At the LDA level, the (10-10) facet of hexagonal Al5CuY3 (space group P-62m) (18.1 Å film) shows a D(E) averaged from about 0.2 eV below to about 0.2 eV above E_F of 0.448 states/eV per atom.
At the r2SCAN level, a neutral S interstitial in rhombohedral CHfSZr (space group R3m) (28-atom cell) shows a max. displacement of host atoms of 0.465 angstrom.
According to HSE06, the (010) facet of monoclinic AgCaSr (space group C2/m) (8.7 Å film) has an electron work function of 2.75 eV.
According to r2SCAN-L, tetragonal Ir2TaTi (space group P4/mmm) (remark: doubtful: it includes the strain energy of another functional's geometry) has an E_f of -0.75 eV atom⁻¹.
According to r2SCAN+rVV10, the (11-20) surface of TaFeB4 (space group P6/mmm) (6.2 Å film) has a spin polarization near the Fermi level of 1.78 % and a maximum spin magnetic moment on a single atom of 2.045 μ_B.
At the r2SCAN level, Si on the Sn site in triclinic CdPSbSn (space group P1) (1 in 10) shows a lattice parameter a of 6.228 angstrom, a unit-cell parameter b of 6.232 angstrom, a lattice constant c of 7.411 angstrom, an avg. dopant–NN distance (4 neighbors) of 2.443 angstrom and a change in average atomic volume of -1.594 %.
According to r2SCAN+D3(BJ)-ATM, Ti on the Ag site in orthorhombic AgCNO (space group Cmcm) (8.33% Ti) (remark: doubtful: the moment doesn't fit the electron count, so bands are partly filled on this k-mesh) has a total magnetization of the cell of 1.536 μ_B and a maximum spin magnetic moment on a single atom of 1.191 μ_B.
According to PBEsol, the neutral Os vacancy in monoclinic F4O2OsRb2 (space group C2/m) (36-atom cell) has a calculated maximum gap around the Fermi energy of 0.603 eV and a calculated occupied-unoccupied gap of 0.000 eV.
At the HSE06+D3 level, AsS2 (space group P21) shows a calculated maximum gap around the Fermi energy of 2.208 eV and a calculated occupied-unoccupied gap of 2.208 eV.
At the SOGGA level, Se on the Sb site (site 4 of 5) in triclinic AsIn7PSb5 (space group P1) (1 in 10) (remark: doubtful: it includes the strain energy of another functional's geometry) shows a substitution energy of -0.36 eV.
At the PBEsol level, GeHfO3 (space group R3m) shows a lattice parameter a of 5.765 angstrom and a lattice constant c of 7.271 angstrom.
According to LDA, the (001) surface of SrSeO4 (space group I41/a) (9.1 Å film) has an electron affinity (EA) of 3.70 eV.
According to BEEF-vdW, the (10-10) facet of hexagonal AsBa3Na3Sb2 (space group P-62m) (7.2 Å film) has an electron affinity (EA) of 2.93 eV.
According to HSE12, the (001) facet of monoclinic CoCr2Te4 (space group C2/m) (11.6 Å film) has a D(E) averaged from about 0.2 eV below to about 0.2 eV above E_F of 0.256 states/eV per atom, a spin polarization near the Fermi level of 75.19 % and a maximum spin magnetic moment on a single atom of 3.688 μ_B.
At the SOGGA level, Fe2P-type GePd2 shows a D(E) averaged from about 0.4 eV below to about 0.4 eV above E_F of 0.236 states/eV per atom.
At the PET-OMat-S (machine-learned potential) level, Sr4NiS6 (space group R-3c) shows an atomic volume of 23.9 Å³ per atom.
According to r2SCAN+rVV10, the (110) facet of cubic CrF6K2Na (space group Fm-3m) (11.7 Å film) (remark: doubtful: it includes the strain energy of another functional's geometry) has a surface energy γ of 0.61 J/m².
According to HSE06, the (010) surface of KHg2AlS4 (space group I222) (11.2 Å film) has a surface energy γ of 0.14 J/m².
At the PET-MAD-S 1.6 (machine-learned potential) level, orthorhombic CaO2Pb3Po2 (space group Imma) shows an atomic volume of 27.4 Å³ per atom.
At the BEEF-vdW level, the neutral Ca vacancy in orthorhombic AsCaMgPSr (space group Cmc2_1) (60-atom cell) shows a calculated maximum gap around the Fermi energy of 1.370 eV and a calculated occupied-unoccupied gap of 0.000 eV.
At the HISS level, monoclinic AgPdV (space group C2/c) shows a D(E) averaged from about 0.4 eV below to about 0.4 eV above E_F of 0.479 states/eV per atom.
At the r2SCAN level, a neutral Zr vacancy in a sheet of ZrS2Br2 (30-atom cell) shows an electron affinity (EA) of 6.19 eV.
At the r2SCAN level, tetragonal Cu2In2PdPtZr2 (space group P-4m2) shows a lattice parameter a of 4.595 angstrom and a lattice constant c of 6.510 angstrom.
According to HSE06, Cu on the Pt site in tetragonal cesium tetrachloroplatinate (space group P4/mmm) (1 in 4) has a substitution energy of -0.08 eV.